First-principles data

Ga3Tb2Zn [P3m1] | a learned potential, quasi-harmonic to first order, on a structure that the potential relaxed and DFT didn't | α_L (directional avg., 300 K, ML potential): 14.5 ppm/°C | Grüneisen parameter γ at 300 K (MLIP): 1.70 | (∂P/∂T)_V at 300 K from a machine-learned interatomic potential: 3.38 MPa/K | axial thermal expansivity along a at T = 300 K using a machine-learned force field: 5.4 ppm/°C | b-axis CTE at 300 K (ML potential): 5.4 ppm/°C | MLIP-predicted c-axis CTE at 300 K: 32.8 ppm/°C
Bi2Po2Se [R-3m] | r2SCAN+D4 | formation energy: -0.28 eV/atom